Mg$_{2}$SrBaSi$_{2}$ in P4mm, #99 was studied in DFT (r2SCAN), where its calculated bandgap equals 0.00 eV.
Ga$_{4}$PAsSb$_{2}$ in R3m, #160 (4.5 GPa) was studied in r2SCAN+rVV10, where its calculated bandgap equals 0.00 eV.
Within hybrid DFT (HSE06), Be$_{3}$HgS$_{3}$Se in R3m, #160 is found to have a calculated bandgap of 2.30 eV.
Within GW (G0W0 from HSE06), InVF$_{3}$ in Pm-3m, #221 ((111)-plane biaxial strain: -3%) is found to have a calculated bandgap of 3.05 eV.
AgCuIn₂Te₄ in I4̄, no. 82 (at 4 GPa) was studied in PBE0, where its calculated bandgap equals 1.82 eV.
SnGe$_{5}$ in Imm2, #44 ((010)-plane biaxial strain: +3%) was studied in hybrid DFT (HSE06) (remark: doubtful), where its calculated bandgap equals 0.22 eV.
Within hybrid DFT (HSE06), Zn3Zr2TiN6 in P31m is found to have a calculated bandgap of 2.87 eV.
Al$_{3}$As$_{2}$Sb in P3m1, #156 was studied in r2SCAN+D3(BJ), where its calculated bandgap equals 1.07 eV.
ordered In$_{0.25}$Al$_{0.75}$N in R3m, #160 was studied in r2SCAN+D3(BJ), where its calculated bandgap equals 1.74 eV.
Experimentally, unstrained CdTe (F-43m) has a band gap of 1.45 eV (bulk). Within DD-RSH-CAM+SOC, zinc-blende CdTe in F-43m (+1.6% uniaxial strain along [110], other dimensions held) is found to have a calculated bandgap of 1.42 eV.
HfS in I4$_{1}$md, #109 was studied in BLYP (remark: doubtful: so small a gap may close between the k-points), where its calculated bandgap equals 0.09 eV.
Within DFT-PBEsol, AlAs₄GaIn₂ in P3m1, no. 156 is found to have a calculated bandgap of 0.00 eV.
VRh in Cmmm (+4.5% biaxial strain in the (100) plane) was studied in PBEsol+SOC, where its calculated bandgap equals 0.00 eV.
Within hybrid DFT (HSE06), K₄OBrI in I4mm is found to have a calculated bandgap of 2.34 eV.
Within DSH, ThLi$_{2}$Rb$_{2}$O$_{4}$ in C2/m, #12 ((010)-plane biaxial strain: +2.25%) is found to have a calculated bandgap of 6.61 eV.
TlPtNb in F-43m, #216 was studied in PBE0, where its calculated bandgap equals 1.77 eV.
Within GAM, Al$_{4}$PAs$_{2}$Sb in P-42m, #111 (uniaxially strained by +1.2% along [110]) is found to have a calculated bandgap of 0.88 eV.
Within DFT (r2SCAN), CuAlSTe in Cc is found to have a calculated bandgap of 1.82 eV.
Within HSEsol, MoY$_{6}$O$_{12}$ in R-3, #148 (uniaxially strained by -3% along [11-20]) is found to have a calculated bandgap of 3.58 eV.
ordered Sn$_{0.5}$Ge$_{0.5}$Se$_{2}$ in C2, #5 (uniaxially strained by -1% along [100]) was studied in DFT (r2SCAN), where its calculated bandgap equals 1.84 eV.
Within r2SCAN+SOC, PbGe in Pmma, #51 (in the SnGe lattice) is found to have a calculated bandgap of 0.00 eV.
Zn$_{6}$CuMn in P4/mmm, #123 ((001)-plane biaxial strain: +2%) was studied in hybrid DFT (HSE06), where its calculated bandgap equals 0.00 eV.
CdRbP in P4/nmm, #129 (in the RbZnP lattice) was studied in WC, where its calculated bandgap equals 0.34 eV.
Experiment gives PtFe (P4/mmm) a band gap of 0 eV (metallic, no gap). PtFe in P4/nmm, #129 was studied in LDA+SOC, where its calculated bandgap equals 0.00 eV.